Computed values

A surface O atom (bonded to H and 2 Al, and to B of the adsorbate; donating 2 H bonds to O; 0.1 Å above the adsorbate-free surface's top heavy atom) beside intact adsorbed BH3 on (0001)-oriented α-Al$_2$O$_3$ with its surface hydroxylated to 15.3 bridging OH per nm² (coverage 0.73 per nm²) was studied in r2SCAN ΔSCF on r2SCAN+rVV10 geometries (remark: its lab check passed, but had no case like this), where its O 1s binding energy (referenced to the vacuum level of the adsorbate-free surface, calibrated to one measured line) equals 536.90 eV, its ΔBE(O 1s) vs. the substrate peak equals 2.66 eV, its initial-state contribution to the substrate-referenced oxygen 1s binding-energy shift equals 2.07 eV and its core-hole screening contribution to the O 1s BE shift relative to the substrate signal equals 0.59 eV.
Within PBEsol ΔSCF on r2SCAN+rVV10 geometries, an O atom (in C4H12NO3Si; bonded to 2 O) of the adsorbed product of the step O-SiMe2(NMe2)* + O3 → O-SiMe2(NMeCH2-OOOH)* (earlier: SiMe2(NMe2)2 binds at O-H and loses NMe2 as HNMe2) on α-cristobalite SiO$_2$(101) with 4.9 Q³ silanols/nm² (coverage 0.61 per nm²) (remark: its lab check passed, but had no case like this; the product may have lower forms; less sure, as electrons probably drifted into a level that the hole pulls down) is found to have an O 1s binding energy (referenced to the vacuum level of the adsorbate-free surface, calibrated to one measured line) of 540.87 eV and a ΔBE(O 1s) vs. the substrate peak of 2.93 eV.
Within HSE06 ΔSCF on r2SCAN+rVV10 geometries, an O atom (bonded to H and C, and to Zr of the surface; donating an H bond to O) of intact adsorbed iPrOH on bare monoclinic ZrO2(-111) (coverage 0.75 per nm²) (remark: its lab check passed, but had no case like this) is found to have an O 1s binding energy (referenced to the vacuum level of the adsorbate-free surface, calibrated to one measured line) of 537.57 eV and a ΔBE(O 1s) vs. the substrate peak of 2.39 eV.
A surface O atom (bonded to 2 Zn, and to Si of the adsorbate; 0.6 Å below the adsorbate-free surface's top heavy atom) beside reacted Si(OEt)4 (split into C6H15O3Si (on O and Zn) and C2H5O (on Zn)) on bare a-InGaZnO$_4$ (coverage 0.86 per nm²) was studied in HSE06 ΔSCF on r2SCAN+rVV10 geometries (remark: its lab check passed, but had no case like this; one small patch, and a learned potential made the glass; other products may be lower), where its O 1s binding energy (referenced to the vacuum level of the adsorbate-free surface, calibrated to one measured line) equals 537.38 eV and its ΔBE(O 1s) vs. the substrate peak equals 1.34 eV.
Within r2SCAN ΔSCF on r2SCAN+rVV10 geometries, an O atom (bonded to H and C) of intact adsorbed acetic acid on bare Ir(111) (coverage 0.98 per nm²) is found to have an O 1s BE (vs. E$_F$, one-point calibration to experiment) of 533.11 eV.
A surface O atom (bonded to O and 3 Hf; 4.6 Å below the adsorbate-free surface's top heavy atom; one of 2 alike) beside reacted XeF2 (split into Xe (with no bond to the surface) and 2 × F (on Hf)) on amorphous HfO$_2$ with 6.7 OH groups/nm² (coverage 0.84 per nm²) was studied in PBEsol ΔSCF on r2SCAN+rVV10 geometries (remark: its lab check passed, but had no case like this; one small patch, and a learned potential made the glass; other products may be lower; less sure, as electrons probably drifted into a level that the hole pulls down), where its O 1s binding energy (referenced to the vacuum level of the adsorbate-free surface, calibrated to one measured line) equals 536.83 eV and its ΔBE(O 1s) vs. the substrate peak equals 2.32 eV.
Within PBEsol ΔSCF on r2SCAN geometries, an O atom (bonded to 3 Hf at 2.00 to 2.12 Å; 4.4 Å into the monoclinic HfO2(010) from the electrode's outer plane) in a stack of metal-insulator-metal stack of monoclinic (010) HfO$_2$ with (001) TiN electrodes and an additional oxygen dose of 7.5 × 10¹⁴ atoms/cm² (remark: atoms' shifts narrowly missed their lab check; one small model of the interface; the oxide's binding energies are probably too high) is found to have an O 1s BE (vs. E$_F$, calibrated to one measured line) of 530.42 eV.
An O atom (bonded to C, and to Si of the surface; O-C 1.31 Å, O-surface Si 1.83 Å) of intact adsorbed Cr(CO)6 on clean Si(100)-p(2×2) surface with asymmetric dimers (coverage 0.85 per nm²) was studied in r2SCAN ΔSCF on r2SCAN+rVV10 geometries (remark: its lab check passed, but had no case like this; less sure, as electrons probably drifted into a level that the hole pulls down), where its O 1s binding energy (referenced to the vacuum level of the adsorbate-free surface, calibrated to one measured line) equals 537.31 eV.
An O atom (bonded to 4 Hf at 2.12 to 2.40 Å; 2.2 Å from the defect's centre; 4.0 Å into the monoclinic HfO2(010) from the electrode's outer plane) at an O vacancy (1.9 Å into the monoclinic HfO2(010) from the electrode's outer plane) in a stack of monoclinic HfO2(010) between Mo(110) electrodes with 5.6 more O per nm² was studied in LAK ΔSCF on r2SCAN geometries (remark: atoms' shifts narrowly missed their lab check; one small model of the interface; the oxide's binding energies are probably too high), where its O 1s BE (vs. E$_F$, calibrated to one measured line) equals 531.24 eV.
A surface O atom (bonded to 4 Y; 1.6 Å below the surface's top heavy atom; one of 12 alike) of bare bixbyite Y2O3(111) was studied in r2SCAN ΔSCF on r2SCAN+rVV10 geometries (remark: its lab check passed, but had no case like this), where its O 1s photoelectron peak position on a vacuum-referenced binding-energy scale calibrated with one experimental line equals 533.54 eV, its ΔBE(O 1s) vs. the substrate peak equals -0.27 eV, its initial-state contribution to the substrate-referenced oxygen 1s binding-energy shift equals -0.34 eV and its core-hole screening contribution to the O 1s BE shift relative to the substrate signal equals 0.07 eV.
A surface O atom (bonded to 3 Ru, and to Si of the adsorbate; 0.2 Å above the adsorbate-free surface's top heavy atom) beside reacted SiH(NMe2)3 (split into C6H18N3Si (on O) and H (on Ru)) on O-precovered Ru(0001) (0.25 ML, hcp sites, 2×2) (coverage 0.99 per nm²) was studied in r2SCAN ΔSCF on r2SCAN+rVV10 geometries (remark: its lab check passed, but had no case like this; other products may be lower), where its O 1s BE (vs. E$_F$, one-point calibration to experiment) equals 531.31 eV.
Within PBEsol ΔSCF on r2SCAN+rVV10 geometries, an O atom (in C4O4W; bonded to C and W) of the adsorbed product of the step W(CO)5* → W(CO)4* + CO* (earlier: W(CO)6 dissociates at its bond to CO) on clean Mo(110) (coverage 0.89 per nm²) (remark: its lab check passed, but had no case like this; the product may have lower forms) is found to have an O 1s BE (vs. E$_F$, one-point calibration to experiment) of 531.22 eV.
Within HSE06 ΔSCF on r2SCAN+rVV10 geometries, a surface O atom (bonded to 5 Mg, and to C of the adsorbate; 0.1 Å above the adsorbate-free surface's top heavy atom) beside intact adsorbed CO2 on pristine MgO (100) facet (coverage 0.71 per nm²) is found to have an O 1s binding energy (referenced to the vacuum level of the adsorbate-free surface, calibrated to one measured line) of 536.27 eV and a ΔBE(O 1s) vs. the substrate peak of 2.57 eV.
Within HSE06 ΔSCF, the mean line of the regular O atoms inside the amorphous SiO2 in a stack of amorphous SiO$_2$ on an amorphous InGaZnO$_4$ substrate (remark: one small model of the interface; includes this model's interface dipole) is found to have an O 1s core-level binding energy referenced to the a-InGaZnO$_4$ VBM (calibrated against one experimental line) of 529.41 eV.
Within r2SCAN ΔSCF on r2SCAN+rVV10 geometries, a surface O atom (bonded to H and Ge, and to Hf of the adsorbate; 0.1 Å above the adsorbate-free surface's top heavy atom) beside the adsorbed product of the step O-H* + HfCl4 → O-HfCl3* + HCl on dimerized Ge(100) (2×1) fully covered by OH/H pairs, one per dimer, with the OH groups in line along one side of the row (coverage 0.78 per nm²) (remark: its lab check passed, but had no case like this; the product may have lower forms) is found to have an O 1s binding energy (referenced to the vacuum level of the adsorbate-free surface, calibrated to one measured line) of 537.02 eV.
An O atom (bonded to 1 Al at 2.00 Å and 5 Ti at 2.23 to 2.38 Å; bonded to the added Al; in the electrode's outer plane) at Al on N's site (2.0 Å into the monoclinic ZrO2(010) from the electrode's outer plane) in a stack of metal-insulator-metal stack of monoclinic (010) ZrO$_2$ with (001) TiN electrodes and an additional oxygen dose of 5.5 × 10¹⁴ atoms/cm² was studied in PBEsol ΔSCF on r2SCAN geometries (remark: atoms' shifts narrowly missed their lab check; one small model of the interface; includes a wider rearrangement of the stack; atoms move off their sites; the oxide's binding energies are probably too high), where its O 1s BE (vs. E$_F$, calibrated to one measured line) equals 530.94 eV.